Within LAK on r2SCAN geometries, an O atom (bonded to 1 In and 2 Ga; 3.05 Å from the defect) at an O vacancy holding one H (charge -1; as H on metal; the missing O was bonded to 1 In, 1 Ga and 1 Zn; nearest metals In at 1.7 Å, Ga at 1.8 Å, Zn at 2.1 Å, Zn at 2.8 Å and Ga at 3.1 Å) in a-InGaZnO₄ (cooling rate 3 K/ps) (remark: such values missed their lab check; a learned potential made the glass; metals trap two of the electrons, and in HSE06 such forms are almost never as stable as charge +1) is found to have a quadrupole coupling C_Q of ¹⁷O of 4.60 MHz.